First-principles data

LAK on r2SCAN geometries run on low-density amorphous InGaZnO₄ (5.53 g/cm³), O atom (bonded to 2 Ga and 1 Zn at 1.84 to 2.22 Å), defect-free, quenched sample 1 (remark: such values missed their lab check; a learned potential made the glass) finished: ¹⁷O QCC (C_Q) = 4.59 MHz